Computed values

Y3BeCrS7 (space group P63) by r²SCAN => max. atomic-sphere spin moment ms 2.63 Bohr magnetons, avg. spin splitting (VBM − 1 eV to VBM) 0.015 eV, mean spin splitting ⟨ΔEs⟩ of the empty bands (lowest 1 eV) 0.019 eV, ΔE (lowest non-altermagnetic order minus lowest altermagnetic order) 0.0 meV per magnetic atom